DFT results

| Compound | Space group | System | Theory | Cd site moment, m(Cd) [Bohr magnetons] |
|---|---|---|---|---|
| Ni | Fm-3m, no. 225 | solute Cd on the (100) surface, unreconstructed, with the step along [011], on the vicinal (9 -1 1) surface with terraces 11.0 Å wide, one Cd per 7.3 Å of step, with Cd as an adatom on the terrace | PBEsol | 0.0 |